First-principles data

Compound & Case & Method & Remark & ΔG⦵ at 25 °C [kJ/mol] \\
\hline
aqueous conversion of [Cd(C4H4O6)(OH)(H2O)2]⁻ (distorted octahedral, singlet, ligand bound by 2 alcohol OH and 1 carboxyl O, protonated at coordinated alcohol O ×2) to [Cd(C4H4O6)(OH)(H2O)]⁻ (tetrahedral, singlet, ligand bound by 1 alcohol OH and 1 carboxyl O, protonated at alcohol O and coordinated alcohol O) & balanced by liquid water; ligand, in any protonation state: L-tartrate & LC-ωPBE-D3(BJ)/SMD//B3LYP-D4 with no outer waters & not checked against measurements & 2.7 \\
aqueous conversion of [TeO2F2]²⁻ (seesaw, singlet) to [TeOF2(OH)2]²⁻ (square pyramidal, singlet) & balancing H2O in the liquid state & ωB97M-V/SMD//B3LYP-D4 with no outer waters & not checked against measurements & 23.9 \\
the aqueous conversion of [Bi(C2H3O2)(OH)(H2O)4]⁺ (pentagonal pyramidal, singlet, ligand bound by 1 carboxyl O) to [Bi(C2H3O2)(OH)(H2O)3]⁺ (pentagonal pyramidal, singlet, ligand bound by 2 carboxyl O) & balanced by liquid water; ligand, in any protonation state: acetate & LC-ωPBE-D3(BJ)/SMD//B3LYP-D4 with no outer waters & not checked against measurements & -15.0 \\
aqueous conversion of [Sn(C2H8NO)2(OH)2]²⁺ (distorted seesaw, singlet, ligand bound by 2 alcohol OH, protonated at amine N ×2 and coordinated alcohol O ×2) to [Sn(C2H7NO)2]²⁺ (seesaw, singlet, ligand bound by 2 alcohol OH and 2 amine N, protonated at coordinated alcohol O ×2) & balanced by liquid water; ligand, in any protonation state: ethanolamine & PBE0-D3(BJ)/SMD//B3LYP-D4 with no outer waters & not checked against measurements & -6.6 \\
aqueous conversion of [TiO(C2H4O2)(OH)2]²⁻ (distorted square pyramidal, singlet, ligand bound by 2 alcohol O) to [Ti(C2H4O2)(OH)4]²⁻ (octahedral, singlet, ligand bound by 2 alcohol O) & balanced by liquid water; ligand, in any protonation state: ethylene glycol & r²SCAN-D4/SMD//B3LYP-D4 with no outer waters & not checked against measurements & 2.0 \\
aqueous conversion of [Sn(C2H9N2)(OH)(H2O)3]²⁺ (roughly square pyramidal, singlet, ligand bound by 1 amine N, protonated at amine N) to [Sn(C2H8N2)(H2O)2]²⁺ (seesaw, singlet, ligand bound by 2 amine N) & balanced by liquid water; ligand, in any protonation state: ethylenediamine & r²SCAN-D4/SMD//B3LYP-D4 with no outer waters & not checked against measurements & -12.8 \\
aqueous conversion of [Y(C6H4O7)(H2O)5]⁻ (dodecahedral, singlet, ligand bound by 1 alcohol O and 2 carboxyl O) to [Y(C6H5O7)(OH)(H2O)4]⁻ (dodecahedral, singlet, ligand bound by 1 alcohol OH and 2 carboxyl O, protonated at coordinated alcohol O) & balanced by liquid water; ligand, in any protonation state: citrate & PBE0-D3(BJ)/SMD//B3LYP-D4 with no outer waters & not checked against measurements & -3.2 \\
aqueous conversion of [ReO3(C4H5O6)(H2O)] (distorted octahedral, singlet, ligand bound by 1 alcohol O and 1 carboxyl O, protonated at alcohol O and carboxyl O ×2) to [ReO3(C4H5O6)] (trigonal bipyramidal, singlet, ligand bound by 1 alcohol O and 1 alcohol OH, protonated at carboxyl O ×2 and coordinated alcohol O) & balanced by liquid water; ligand, in any protonation state: L-tartrate & r²SCAN-D4/SMD//B3LYP-D4 with no outer waters & not checked against measurements & 0.2 \\